DFT results

Q³ α-cristobalite SiO2(101) surface (4.9 SiOH nm⁻²), band of the Si-O stretch of OH bonded to Si (mixed with the motion of the slab's own bonds; the higher in wavenumber of 2 such; one mode per cell) at the reacting site after the step O-SiH3* + H2O → O-SiH2(OH)* + H2 (earlier: SiH3(NiPr2) binds at O-H and loses NiPr2 as HNiPr2), supercell cross-section 1.6 nm² | DFT (PBEsol) (remark: the product may have lower forms) | mean length of the stretching bonds 1.625 Å
clean Si(001)-(2×1) surface, band of the Si-H stretch of SiH bonded to three Si (one mode per cell) at the reacting site after the step BH3(g) → BH2* + H* (at neighbouring atoms of two dimers in one row (bare Si and bare Ge)), supercell cross-section 2.4 nm² | r²SCAN+rVV10 (remark: the product may have lower forms) | mean length of the stretching bonds 1.492 Å | Cartesian force constant between the bond's two atoms (along the bond) 16.1 eV/Å²
β-Si3N4(0001) (NH2: 6.0 nm⁻², NH: 6.0 nm⁻²), band of the Si-N stretch of NH2 bonded to Si (mixed with the motion of the slab's own bonds; rock of NH2 bonded to Si; one mode per cell) at the reacting site after the step N-MoF5* + N2H4 → N-MoF4(NHNH2)* + HF (earlier: MoF6 binds at N-H and loses F as HF; one surface proton had also moved), supercell cross-section 1.5 nm² | rev-vdW-DF2 (remark: the product may have lower forms) | mean length of the stretching bonds 1.715 Å